First-principles data

Q: What does LAK on r²SCAN geometries give for an O atom (bonded to 1 In and 3 Zn; 3.95 Å from the defect) at an O vacancy (charge 0; the missing O was bonded to 2 In and 2 Zn; nearest metals Zn at 1.7 Å, In at 1.9 Å, In at 2.3 Å, Zn at 2.3 Å and Zn at 2.9 Å) in a-InZnO (In:Zn = 1:5) (remark: such values missed their lab check; a learned potential made the glass; it may ionize in a larger cell)?
A: The ¹⁷O C_Q is 3.01 MHz.

Q: What does LAK on r²SCAN geometries give for an O atom (bonded to 3 Ga; 2.92 Å from the defect) at an O vacancy holding one H (charge +1; as H on metal; the missing O was bonded to 1 In and 2 Ga; nearest metals Ga at 1.6 Å, In at 2.3 Å, Ga at 2.7 Å, Ga at 2.9 Å and Ga at 3.2 Å) in a-InGaO (In:Ga = 1:5) (remark: such values missed their lab check; a learned potential made the glass; includes a lasting rearrangement of the glass)?
A: The ¹⁷O C_Q is 5.05 MHz.